Calculated properties

WMo6 (R-3m) / vdW-DF-cx / N(E) within ~0.2 eV of E$_F$: 0.600 states/eV per atom
Sc$_3$Zn$_2$Ge (P$\bar{3}$m1, No. 164) / HSE06 / N(E) within ~0.2 eV of E$_F$: 0.399 states/eV per atom / Voigt–Reuss–Hill shear modulus: 46.65 GPa / Hill-averaged Young's modulus: 118.0 GPa / single-crystal elastic constant C11: 170.8 GPa / single-crystal elastic constant C12: 54.29 GPa / single-crystal elastic constant C13: 31.71 GPa
vanadium diphosphide (C2/m, No. 12) / LDA / N(E) within ~0.2 eV of E$_F$: 0.167 states/eV per atom
Ca$_2$HfTiSb$_4$ (P2/m, No. 10) / r2SCAN / N(E) within ~0.2 eV of E$_F$: 0.245 states/eV per atom
MoSnSSe$_3$ (P3m1, No. 156) / rVV10 / N(E) within ~0.2 eV of E$_F$: 0.387 states/eV per atom / Voigt–Reuss–Hill shear modulus: 14.05 GPa / Hill-averaged Young's modulus: 37.98 GPa / single-crystal elastic constant C11: 102.7 GPa / single-crystal elastic constant C12: 31.49 GPa / single-crystal elastic constant C13: 27.18 GPa
MgHf3O4 (Pm-3m) / PBEsol / N(E) within ~0.2 eV of E$_F$: 0.533 states/eV per atom
CaYIr$_4$ (F$\bar{4}$3m, No. 216) / r2SCAN / N(E) within ~0.2 eV of E$_F$: 0.858 states/eV per atom / polarization-averaged intraband plasma energy: 3.486 eV / direction-averaged ρλ: 13.39 10⁻¹⁶ Ω m²
CuSn3O4 (Amm2) / r²SCAN+rVV10 / N(E) within ~0.2 eV of E$_F$: 0.234 states/eV per atom
HfSeTe (P3m1, No. 156), at 1.5 GPa / r²SCAN+D3(BJ)-ATM+SOC / N(E) within ~0.2 eV of E$_F$: 0.201 states/eV per atom
PtIr2Cu3 (P-6m2) / AM05 / N(E) within ~0.2 eV of E$_F$: 1.121 states/eV per atom
NbPt$_3$ (I4/mmm, No. 139) / LAK / N(E) within ~0.2 eV of E$_F$: 0.463 states/eV per atom / mean magnitude of the group velocity on the Fermi surface: 5.018 10⁵ m/s
AlNiF$_6$ (R$\bar{3}$, No. 148) / PBEsol (remark: doubtful: two programs disagree under PBEsol) / N(E) within ~0.2 eV of E$_F$: 0.810 states/eV per atom / spin polarization near the Fermi level: -86.02 % / max. atomic spin moment m$_s$: 2.099 Bohr magnetons
ZrV$_2$Mo$_3$ (Cmmm, No. 65), on the lattice of TiV2Mo3 / r2SCAN / N(E) within ~0.2 eV of E$_F$: 0.929 states/eV per atom / polarization-averaged intraband plasma energy: 7.159 eV / direction-averaged ρλ: 5.993 10⁻¹⁶ Ω m²
SrMgGa$_4$ (P$\bar{6}$m2, No. 187) / r²SCAN+SOC / N(E) within ~0.2 eV of E$_F$: 0.241 states/eV per atom
Y2NBi (P4/nmm), +2% biaxial strain in the (110) plane, other dimensions held / AM05 / N(E) within ~0.2 eV of E$_F$: 0.108 states/eV per atom / total energy per atom referenced to zero strain: 10.23 meV per atom / mean in-plane stress σ$_∥$ (positive = tensile): 3.413 GPa
LaMgZn2Al2 (P-3m1) / r2SCAN / N(E) within ~0.2 eV of E$_F$: 0.415 states/eV per atom / polarization-averaged intraband plasma energy: 4.257 eV / free-carrier plasma energy in the ab plane: 4.165 eV / Drude plasma frequency for light polarized along c: 4.435 eV / direction-averaged ρλ: 17.02 10⁻¹⁶ Ω m² / ρ$_{0λ}$ within the basal plane: 17.83 10⁻¹⁶ Ω m²